Calculated properties

Formula  Symmetry  Case  Functional  Remark  Result
Ba4Ta2O9  P63/m  Zr substituting for Ta, 1 in 4  WC  -  calculated largest energy gap near the Fermi level 3.524 eV; calculated HOMO-LUMO gap 0.484 eV
MoSi8V2W  P2/m  titanium on the vanadium site (site 2 of 2), 1-in-4 replacement  DFT-PBEsol  -  substitution energy E_sub 0.0 eV
AgCa2In  Fm-3m  platinum on the silver site, 1-in-8 replacement  r²SCAN+SOC  doubtful: it includes the strain energy of another functional's geometry  substitution energy E_sub -0.8 eV
PtCoO2  R-3m  -  DFT (LDA)  -  N(E) within ~0.4 eV of EF 0.302 states/eV per atom
Pb2FeBiO6  C2/m  -  DFT-r2SCAN  not the ground state  N(E) within ~0.2 eV of EF 0.027 states/eV per atom; degree of spin polarisation around EF 41.60 %; maximum local spin moment 2.569 μB
AsGa2In5P6  P1  neutral vacancy on the indium sublattice (site 2 of 5), 28-atom supercell, elemental reference states  DFT-PBEsol  -  defect formation energy 4.1 eV
F6SrZn2  C2/m  -  DFT-PBEsol  -  lowest optical phonon frequency at Γ (imaginary shown as negative) 72.41 cm^-1
CoV15  Cmmm  -  DFT-r2SCAN  -  length of lattice vector a 5.911 Å; lattice parameter b 8.398 Å; cell length c 8.360 Å
Ba3GeO(100) slab  Pnma  7.5 Å thick film  r²SCAN+rVV10  -  surface energy σ 0.5 J/m2
Ag5Zr3  -  thin film exposing the (110) face, approx. thickness 7 Å, Zn instead of the outermost Ag  DFT-r2SCAN  -  N(E) within ~0.2 eV of EF 0.727 states/eV per atom
Al3Co4Ni(11-20) slab  R3m  5.2 Å thick film  DFT-PBEsol  -  WF 4.4 eV
Co8V  I4/mmm  -  DFT-r2SCAN  doubtful  S-wave velocity of the polycrystalline material 3.532 km/s; elastic-constant Debye temperature TD 525.2 K